Q: What does HSE06 (partly with r²SCAN force constants) + T-matrix and Boltzmann transport give for Ru on C's site in 4H-SiC (P63mc) (4H polytype, quasi-cubic (k) C site, neutral, 1e20 defects/cm³) (remark: the same calculation in r2SCAN missed its lab check; from a small supercell, whose images affect the defect strongly; rough, as it relaxed to another structure than r2SCAN's; that move may be an artifact of one k-point)?
A: The mean rate of pure mass-difference scattering of phonons by defects at 2 THz is 0.90 ns⁻¹, the mean rate of pure mass-difference scattering of phonons by defects at 3 THz is 6.5 ns⁻¹, the mean rate of pure mass-difference scattering of phonons by defects at 4 THz is 39 ns⁻¹, the mean rate of pure mass-difference scattering of phonons by defects at 6 THz is 370 ns⁻¹, the mean rate of pure mass-difference scattering of phonons by defects at 8 THz is 89 ns⁻¹ and the mean rate of pure mass-difference scattering of phonons by defects at 12 THz is 72 ns⁻¹.

Q: What does r²SCAN + T-matrix and Boltzmann transport give for As on O's site in bixbyite In2O3 (Ia-3) (charge +1, As relaxed off the site, no free-carrier scattering, 1e20 defects/cm³) (remark: this method missed its lab check on dopants that give free carriers)?
A: The mean rate of pure mass-difference scattering of phonons by defects at 0.5 THz is 0.0041 ns⁻¹, the mean rate of pure mass-difference scattering of phonons by defects at 1 THz is 0.067 ns⁻¹, the mean rate of pure mass-difference scattering of phonons by defects at 1.5 THz is 0.37 ns⁻¹, the mean rate of pure mass-difference scattering of phonons by defects at 2 THz is 1.4 ns⁻¹, the mean rate of pure mass-difference scattering of phonons by defects at 3 THz is 5.3 ns⁻¹ and the mean rate of pure mass-difference scattering of phonons by defects at 4 THz is 8.6 ns⁻¹.

Q: What does HSE06 (partly with r²SCAN force constants) + T-matrix and Boltzmann transport give for rhodium on a lattice site in germanium-I (q = -1, n_def = 1 × 10²⁰ cm⁻³, no scattering by free carriers) (remark: the same calculation in r2SCAN missed its lab check on dopants that give free carriers; rough, as its electronic state depends on the k-points; rough, as an atom is too loosely held to be harmonic; the force constants are rough)?
A: The mean rate of pure mass-difference scattering of phonons by defects at 0.5 THz is 0.0019 ns⁻¹, the mean rate of pure mass-difference scattering of phonons by defects at 1 THz is 0.035 ns⁻¹, the mean rate of pure mass-difference scattering of phonons by defects at 1.5 THz is 0.28 ns⁻¹, the mean rate of pure mass-difference scattering of phonons by defects at 2 THz is 2.8 ns⁻¹, the mean rate of pure mass-difference scattering of phonons by defects at 3 THz is 4.3 ns⁻¹ and the mean rate of pure mass-difference scattering of phonons by defects at 4 THz is 1.9 ns⁻¹.

Q: What does r²SCAN + T-matrix and Boltzmann transport give for N on O's site in monoclinic HfO2 (P21/c) (threefold O site, charge -1, no free-carrier scattering, 1e20 defects/cm³) (remark: this method missed its lab check on dopants that give free carriers; the host's anharmonic force constants fit less well than usual)?
A: The mean rate of pure mass-difference scattering of phonons by defects at 1.5 THz is 0.00015 ns⁻¹, the mean rate of pure mass-difference scattering of phonons by defects at 2 THz is 0.00045 ns⁻¹, the mean rate of pure mass-difference scattering of phonons by defects at 3 THz is 0.0024 ns⁻¹, the mean rate of pure mass-difference scattering of phonons by defects at 4 THz is 0.016 ns⁻¹, the mean rate of pure mass-difference scattering of phonons by defects at 6 THz is 0.28 ns⁻¹ and the mean rate of pure mass-difference scattering of phonons by defects at 8 THz is 5.3 ns⁻¹.